First-principles data

At the DFT-HSE06 level, an unsupported puckered SnSe monolayer with two adjacent Se atoms removed from the same plane (remark: a charge is only barely stable; such values missed their lab check) shows a transition level above valence band (+1/0) of 0.50 eV, a transition level below conduction band (+1/0) of 1.10 eV and a transition level relative to the vacuum level (+1/0) of -4.27 eV.
According to DFT-HSE06, F_i-F_C in 4H-silicon carbide (ground-state configuration in each charge state) (remark: not checked against measurements) has a transition level above valence band (+1/0) of 2.63 eV, a pressure coefficient of the transition level's height above the valence band (+1/0) of 5 meV/GPa and a pressure coefficient of the transition level's depth below the conduction band (+1/0) of -3 meV/GPa.
According to r2SCAN+rVV10 on r2SCAN geometries, an extra Ru atom in amorphous sp²-bonded BN (mean over cells' lowest sites) (remark: not checked against measurements; the glass is a bond-switching model; inside a band) has a transition level above valence band (+2/+1) of -0.04 eV.
At the DFT-HSE06 level, Cu_i in trigonal yttrium oxyfluoride (remark: a lower state may be missing; less sure for a partly filled d or f shell; the carriers may be the host's own; a charge may not be stable; the host's gap may be too narrow; this method missed its lab check) shows a transition level above valence band (+3/+2) of 0.35 eV and a transition level below conduction band (+3/+2) of 6.28 eV.
According to r2SCAN with HSE06 band edges, Fe_i in zinc-blende boron nitride (remark: a lower state may be missing; less sure for a partly filled d or f shell; the host's gap may be too narrow) has a transition level above valence band (+2/+1) of 2.64 eV, a transition level below conduction band (+2/+1) of 3.15 eV, a transition level above valence band (+1/0) of 3.71 eV, a transition level below conduction band (+1/0) of 2.08 eV, a transition level above valence band (0/-1) of 4.65 eV and a transition level below conduction band (0/-1) of 1.14 eV.
According to r2SCAN+rVV10, V_S in free-standing monolayer 1T-ZrS2 (remark: a shallow level, mostly set by the cell's size; depends on the cell's size; such values missed their lab check) has a transition level above valence band (+2/+1) of 1.02 eV, a transition level below conduction band (+2/+1) of 0.51 eV, a transition level relative to the vacuum level (+2/+1) of -5.78 eV, a transition level above valence band (+1/0) of 1.34 eV, a transition level below conduction band (+1/0) of 0.20 eV and a transition level relative to the vacuum level (+1/0) of -5.46 eV.
According to DD-r2SCAN, As_Hf in monoclinic hafnium oxide (total magnetization (μB): 1 for q = 0, 0 for q = -1) (remark: one charge is never the lowest (negative U)) has a transition level above valence band (0/-1) of 2.30 eV and a transition level below conduction band (0/-1) of 4.28 eV.
At the rev-vdW-DF2 level, the Mo vacancy–H adatom complex in freestanding monolayer 2H-MoS2 (remark: such values missed their lab check) shows a transition level above valence band (+1/0) of 0.16 eV, a transition level below conduction band (+1/0) of 1.57 eV, a transition level relative to the vacuum level (+1/0) of -6.00 eV, a transition level above valence band (0/-1) of 1.06 eV, a transition level below conduction band (0/-1) of 0.67 eV and a transition level relative to the vacuum level (0/-1) of -5.10 eV.